First-principles data

* EuB2O4 (space group Pbcn): DFT (r2SCAN) B–O nearest-neighbor distance 1.33 Å, Eu–O nearest-neighbor distance 2.51 Å
* alpha-Hf: DFT (r2SCAN) partial DOS of Hf 5d states at E_F per eV and Hf atom 0.54
* Cd2Cl7Na3 (space group Cmc2_1): DFT (r2SCAN) enthalpy of formation -1.72 eV/atom
* YbTcSi2O7 (space group C2): DFT (r2SCAN) electron density-of-states effective mass 13 m_e, CB effective density of states at room temperature 1.2e+21 cm^-3, energy separation to the next conduction band of the same spin 0.55 eV, density-of-states mass m_d* for holes 29 m_e, N_V (300 K) 3.8e+21 cm^-3, separation of the two highest valence bands in the VBM spin channel 0.35 eV